Simulation summary

Q: What does DFT (PBEsol) give for CaMgRh2C2 [Fmmm]?
A: The density of states within about 0.4 eV of the Fermi energy is 0.387 states/eV per atom.

Task: estimate the DFT (PBEsol) result for Bi₂LaSb [C2/m, monoclinic].
Answer: density of states within about 0.4 eV of the Fermi energy 0.542 states/eV per atom

Task: estimate the vdW-DF2 result for Zr6Cr3IrPt2 [Cmmm].
Answer: density of states within about 0.4 eV of the Fermi energy 0.772 states/eV per atom, electron spin polarization in an energy window around EF -36.02 % and maximum spin magnetic moment on a single atom 1.037 μ_B

Q: What does TM give for Nb₅S₆Ta [P3̄1m, trigonal] (+3% biaxial strain in the (0001) plane)?
A: The density of states within about 0.4 eV of the Fermi energy is 0.626 states/eV per atom and the mean in-plane stress σ∥ (positive = tensile) is 8.217 GPa.

Task: estimate the DFT (PBEsol) result for CoNiAs [P-62m].
Answer: density of states within about 0.4 eV of the Fermi energy 0.863 states/eV per atom

Q: What does hybrid DFT (HSE06) give for In₄Pd₃Pt₅ [P1̄, triclinic]?
A: The density of states within about 0.4 eV of the Fermi energy is 0.249 states/eV per atom and the Pd₂In–Pt₂In mixing energy (C2/m endmembers as reference) is -16.89 meV per atom.

Q: What does HSEsol give for CrNY₂ [C2/m, monoclinic]?
A: The density of states within about 0.4 eV of the Fermi energy is 0.430 states/eV per atom, the electron spin polarization in an energy window around EF is -2.72 % and the maximum spin magnetic moment on a single atom is 4.322 μ_B.

Task: estimate the SCAN+rVV10 result for ordered Pd₄Sn₀.₅Ge₀.₅ [C2/m, monoclinic].
Answer: density of states within about 0.4 eV of the Fermi energy 0.459 states/eV per atom

Task: estimate the PBEsol+SOC result for ScTi [P3̄m1, trigonal] (4 + 4 superlattice).
Answer: density of states within about 0.4 eV of the Fermi energy 1.461 states/eV per atom, maximum spin magnetic moment on a single atom 0.236 μ_B and largest orbital moment magnitude on any atom 0.002 μ_B

Task: estimate the rVV10 result for Hf2SnS4Te2 [Cm].
Answer: density of states within about 0.4 eV of the Fermi energy 0.275 states/eV per atom, polycrystalline shear modulus in the Voigt-Reuss-Hill approximation 8.03 GPa, modulus of elasticity (Hill average) 21.59 GPa, highest Γ-point phonon frequency of the simulation cell 310.4 cm⁻¹ and ν (Hill average) 0.344

Task: estimate the hybrid DFT (HSE06) result for Al₈CuTi₂ [P4/mmm, tetragonal].
Answer: density of states within about 0.4 eV of the Fermi energy 0.385 states/eV per atom

Task: estimate the MGGAC result for Rh2GaSi2 [C2/m].
Answer: density of states within about 0.4 eV of the Fermi energy 0.245 states/eV per atom

Q: What does WC give for La3ZnCd [Cmcm]?
A: The density of states within about 0.4 eV of the Fermi energy is 1.165 states/eV per atom and the La₃Zn₂–La₃Cd₂ mixing energy (I4/mmm endmembers as reference) is 18.50 meV per atom.

Task: estimate the DFT (r2SCAN) result for As₃B₄In₂Sb₃ [P3m1, trigonal].
Answer: density of states within about 0.4 eV of the Fermi energy 0.066 states/eV per atom

Q: What does DFT-LDA give for Ca₃Ir₆Lu₂Y [Cmmm, orthorhombic]?
A: The density of states within about 0.4 eV of the Fermi energy is 0.429 states/eV per atom.

Q: What does HSE06+D3(BJ) give for Pd₂PtS₅Te [Cm, monoclinic]?
A: The density of states within about 0.4 eV of the Fermi energy is 0.139 states/eV per atom and the Pt₃TeS₅–Pd₃TeS₅ mixing energy (Cm endmembers as reference) is -17.88 meV per atom.

Task: estimate the optB88-vdW result for Al₂GaMn₂Ru [I4mm, tetragonal].
Answer: density of states within about 0.4 eV of the Fermi energy 0.793 states/eV per atom, electron spin polarization in an energy window around EF -50.59 % and maximum spin magnetic moment on a single atom 2.410 μ_B

Q: What does hybrid DFT (HSE06) give for HfS [P6₃/mmc, hexagonal]?
A: The density of states within about 0.4 eV of the Fermi energy is 0.258 states/eV per atom.

Task: estimate the DFT (r2SCAN) result for Ta5Nb3Pt2 [Amm2].
Answer: density of states within about 0.4 eV of the Fermi energy 0.989 states/eV per atom, highest Γ-point phonon frequency of the simulation cell 220.5 cm⁻¹ and Nb₄Pt–Ta₄Pt mixing energy (Fmmm endmembers as reference) 4.430 meV per atom

Task: estimate the HSE12s result for Al₄InY [P3̄m1, trigonal].
Answer: density of states within about 0.4 eV of the Fermi energy 0.442 states/eV per atom

Task: estimate the HSEsol result for Sc2FePd [P4/mmm].
Answer: density of states within about 0.4 eV of the Fermi energy 0.199 states/eV per atom and highest Γ-point phonon frequency of the simulation cell 346.8 cm⁻¹

Q: What does hybrid DFT (HSE06) give for Al₄Cd₃Mg₄Zn [P4̄3m, cubic]?
A: The density of states within about 0.4 eV of the Fermi energy is 0.325 states/eV per atom.

Task: estimate the DFT-LDA result for Co₂LaSb₂ [Fmmm, orthorhombic].
Answer: density of states within about 0.4 eV of the Fermi energy 0.840 states/eV per atom, electron spin polarization in an energy window around EF -33.72 % and maximum spin magnetic moment on a single atom 0.779 μ_B

Q: What does optPBE-vdW give for Fe₃LiNa₂O₆ [C2/m, monoclinic]?
A: The density of states within about 0.4 eV of the Fermi energy is 0.594 states/eV per atom, the electron spin polarization in an energy window around EF is -6.58 % and the maximum spin magnetic moment on a single atom is 3.906 μ_B.

Q: What does DFT (PBEsol) give for MgSe₄Te [P2/c, monoclinic]?
A: The density of states within about 0.4 eV of the Fermi energy is 0.442 states/eV per atom, the polycrystalline shear modulus in the Voigt-Reuss-Hill approximation is 10.69 GPa, the modulus of elasticity (Hill average) is 29.46 GPa, the ν (Hill average) is 0.378, the longitudinal sound velocity vl (polycrystalline) is 3.312 km/s and the transverse sound velocity vt of the polycrystalline aggregate is 1.470 km/s.

Task: estimate the MS0 result for LaCeNi2O6 [R32] (remark: doubtful: the average over energy may be far from the value at the Fermi level itself, and can even change the other way).
Answer: density of states within about 0.4 eV of the Fermi energy 1.380 states/eV per atom

Task: estimate the AM05 result for GaHf₃Rh₆Zn₂ [Immm, orthorhombic] (at 15 GPa).
Answer: density of states within about 0.4 eV of the Fermi energy 0.419 states/eV per atom

Task: estimate the DFT (r2SCAN) result for NbRu₆Si₄W [I4/mmm, tetragonal] (at 2 GPa).
Answer: density of states within about 0.4 eV of the Fermi energy 0.458 states/eV per atom

Task: estimate the hybrid DFT (HSE06) result for AlRu₂Sn [P4/mmm, tetragonal].
Answer: density of states within about 0.4 eV of the Fermi energy 0.239 states/eV per atom

Task: estimate the DFT (PBEsol) result for Sn7Ge3PbSi [P3m1] (at 4.5 GPa).
Answer: density of states within about 0.4 eV of the Fermi energy 0.097 states/eV per atom

Q: What does WC give for Ta5Bi [Cmmm]?
A: The density of states within about 0.4 eV of the Fermi energy is 0.745 states/eV per atom.

Task: estimate the DFT (PBEsol) result for Hf₂N₆TaV₃ [R32, rhombohedral].
Answer: density of states within about 0.4 eV of the Fermi energy 0.432 states/eV per atom, polycrystalline shear modulus in the Voigt-Reuss-Hill approximation 171.2 GPa, modulus of elasticity (Hill average) 434.1 GPa, c11 547.4 GPa, c12 184.0 GPa and c13 175.7 GPa